r²SCAN+D4 gives Ge$_{5}$Sb$_{2}$Te$_{5}$ [P3m1] an E$_{form}$ of -0.03 eV per atom.
r2SCAN predicts that Na6Sn2S7 [C2/c] has an E$_{form}$ of -1.09 eV per atom.
r2SCAN gives NaB2H7 [C2] an E$_{form}$ of -0.23 eV per atom.
r2SCAN gives SnZrNi$_{2}$S$_{6}$ [R3] an E$_{form}$ of -0.80 eV per atom.
r²SCAN+D4 gives H$_{3}$PO$_{2}$Cl [P1] an E$_{form}$ of -1.05 eV per atom.
PBE predicts that Co$_{3}$Y [R-3m] has an E$_{form}$ of -0.17 eV per atom.
r2SCAN gives Cs2AuF5 [C2/m] an E$_{form}$ of -2.17 eV per atom.
HSE06 predicts that 2H-AuAlO2 [P63/mmc] has an E$_{form}$ of -1.93 eV per atom.
PBE gives Cs2HfF6 [P-3m1] an E$_{form}$ of -3.44 eV per atom.
r2SCAN gives Pd$_{2}$LiB$_{2}$ [I4/mmm] an E$_{form}$ of -0.21 eV per atom.
r2SCAN predicts that PdCuBa$_{2}$O$_{4}$ [P-1] has an E$_{form}$ of -1.81 eV per atom.
r²SCAN+rVV10 gives MnCdTe$_{2}$ [R3m] an E$_{form}$ of -0.52 eV per atom.
PBE predicts that Ca$_{2}$Tl$_{2}$O$_{5}$ [Cmcm] has an E$_{form}$ of -1.66 eV per atom.
r²SCAN+U gives Mn$_{2}$F$_{7}$ [P2$_{1}$] an E$_{form}$ of -2.57 eV per atom.
r2SCAN gives RuK$_{2}$SbO$_{6}$ [P23] an E$_{form}$ of -1.58 eV per atom.
PBE gives SiC [R-3m] an E$_{form}$ of -0.03 eV per atom. Experimentally, SiC (β, cubic, F-43m) has a formation enthalpy of -65.3 kJ/mol (298 K).
r²SCAN+U gives Fe$_{6}$Na$_{3}$O$_{10}$ [Cm] an E$_{form}$ of -1.67 eV per atom.
r²SCAN+rVV10 gives CrY$_{3}$O$_{4}$Se$_{2}$ [P-3m1] an E$_{form}$ of -2.99 eV per atom.
r²SCAN+rVV10 gives YF3 [P63/mmc] an E$_{form}$ of -4.20 eV per atom. When YF3 (Pnma) is measured, the formation enthalpy is -1718.8 kJ/mol (298 K).
PBE predicts that WO$_{3}$ [P6mm] has an E$_{form}$ of -2.16 eV per atom. As measured, WO3 (P21/c) has a formation enthalpy of -201.45 kcal/mol, or -2.1839 eV/atom (298 K, yellow form).
HSE06 gives TiS$_{3}$ [P2$_{1}$/m] an E$_{form}$ of -1.09 eV per atom.
optB86b-vdW gives 1T-ZrS$_{2}$ [P-3m1] an E$_{form}$ of -1.64 eV per atom. In experiments on ZrS2 (P-3m1), the formation enthalpy is -135.3 kcal/mol (298 K).
r2SCAN predicts that CuYBa$_{2}$S$_{4}$ [C2/m] has an E$_{form}$ of -2.03 eV per atom.
r²SCAN+rVV10 predicts that KAgCl3 [C2/m] has an E$_{form}$ of -1.32 eV per atom.